Task: estimate the r²SCAN result for NiIr14 (P4_2/mnm, #136).
Answer: energy of formation 0.41 eV/atom

Task: estimate the r2SCAN+U result for Rb4Mn3F10 (I4/mmm, #139).
Answer: energy of formation -3.03 eV/atom